Simulation summary

diamond cubic Si (space group Fd-3m), interstitial C, charge +1, spin 1/2, about C2v symmetry, nucleus: Si with 4 Si at 2.34 to 2.36 Å, 5.32 Å from the atom with the most spin, mean of 4 alike / hybrid DFT (HSE06) / N↑ − N↓ in the atom's Voronoi cell: 0.011 electrons / spin-up minus spin-down s occupation in the atom's PAW sphere: 0.001 electrons / l = 1 component of the spin population in the atom's PAW sphere: 0.004 electrons